At the HSE06 level, orthorhombic BiSn2SbSe5 (Cmc21) shows a theoretical lowest direct band-gap energy E_dir of 0.640 eV.